Computed values

## ordered ScAs₀.₂₅Sb₀.₇₅ in Cmmm
mBEEF results
electronic density of states near the Fermi level (within about 0.2 eV): 0.143 states/eV per atom

## V₄C₃ in Cmmm
vdW-DF-cx results
remark: doubtful: it includes the strain energy of another functional's geometry
ΔEf: -0.57 eV atom⁻¹